First-principles data

[r2SCAN] Y4Si3H4Br4F10 (space group P-1), (10-1) surface (remark: perhaps lowered by a distortion): surface energy = 0.37 J/m²